| compound | space group | case | functional | remark | result | experiment |
|---|---|---|---|---|---|---|
| PdNi$_2$Al$_3$(110) surface | #123 | 8.2 Å thick layer | HSE03 | - | work function 4.79 eV | - |
| Ir$_2$AuZn$_3$ | #12 | indium at the zinc position (8-fold site), 1/12 substitution | optPBE-vdW | - | density of states within about 0.4 eV of the Fermi level 0.253 states/eV per atom | - |
| YScTe$_3$(010) surface | #11 | 4.2 Å thick layer | PBEsol | - | ionization energy 5.50 eV | - |
| VNbO4 | C2/c | - | HSE06 | - | volume 10.1 Å³/atom | - |
| HfCo$_5$ | #216 | rhodium at the cobalt position (16-fold site), 1/20 substitution | HSE06 | doubtful: it includes the strain energy of another functional's geometry | substitution energy -1.34 eV | - |
| Ta$_2$Co$_5$NiAl$_4$ | #139 | - | TM | - | density of states within about 0.4 eV of the Fermi level 0.573 states/eV per atom | - |
| Ti$_6$RhCu(100) surface | #139 | 8.5 Å thick layer | PET-MAD-S 1.6 (machine-learned potential) | - | surface energy 2.02 J/m2 | - |
| CrIn$_2$Se$_4$ | #74 | - | PET-OMat-S (machine-learned potential) | - | bulk modulus 47 GPa | - |
| La$_3$Sb$_2$S | #164 | - | SCAN | - | density of states within about 0.4 eV of the Fermi level 0.339 states/eV per atom | - |
| AsOF | Pna21 | Sn substituting for As, 1 in 8 | rev-vdW-DF2 | - | net spin moment of the cell 1.002 μB; largest spin moment on one atom 0.440 μB | - |
| YIrSi(010) surface | #62 | 4.2 Å thick layer | r²SCAN+SOC | - | theoretical band gap 0.00 eV | bulk YIrSi (Pnma): band gap = 0 eV (a metal, no gap) |
| ordered InAs$_{0.5}$Sb$_{0.5}$(101) surface | #129 | 8.5 Å thick layer | r2SCAN | - | mean distance to the nearest neighbour 2.760 Å; distance between the film's outermost nuclei 6.698 Å; shortest distance between two atoms 2.623 Å | - |
| FrRb3Se2 | P-4m2 | neutral Fr vacancy, 24-atom cell | r2SCAN | - | theoretical widest gap near the Fermi level 1.984 eV; theoretical gap between filled and empty levels 0.000 eV | - |
| Hf2Pt12AlGa | I4/mmm | - | SevenNet-l3i5 (machine-learned potential) | - | transverse speed of sound in a polycrystal 1.930 km/s; elastic Debye temperature 257.3 K | - |
| RhTeBr | - | oxygen at the bromine position in a sheet, 1/12 substitution | r²SCAN+D3(BJ) | - | electron affinity 4.89 eV | - |
| Sc$_2$Ti$_2$Ge$_2$N(100) surface | #139 | 6.0 Å thick layer | r2SCAN | - | work function 3.74 eV | - |
| CsHgBrI$_2$ | #11 | - | HSE06 | - | energy of formation -1.10 eV/atom | - |
| Ta$_2$NbC$_3$ | #164 | - | optB88-vdW | - | density of states within about 0.2 eV of the Fermi level 0.329 states/eV per atom | - |
| ScSe$_2$ | - | (001)-oriented film, thickness ≈ 10 Å, Te substituted for the outermost Se | PBEsol | - | ionization energy 4.30 eV | - |
| θ-Al$_2$Cu | - | neutral aluminum antisite on the copper site, 24-atom simulation cell | r2SCAN | - | density of states within about 0.4 eV of the Fermi level 0.297 states/eV per atom | - |
| Ba4BiP | P4/mmm | neutral Bi vacancy, 24-atom cell, from the pure elements | r2SCAN | - | defect formation energy 3.69 eV | - |
| V$_3$Cr$_5$(110) surface | #123 | 8.1 Å thick layer | r²SCAN+rVV10 | - | surface energy 3.61 J/m2 | - |
| Ba$_3$NiO$_4$ | #167 | - | HSE06 | - | theoretical widest gap near the Fermi level 3.530 eV; theoretical gap between filled and empty levels 3.530 eV; largest spin moment on one atom 1.516 μB | - |
| RbNbI$_6$ | #148 | - | PET-OMAD-S (machine-learned potential) | - | energy of formation -0.85 eV/atom | - |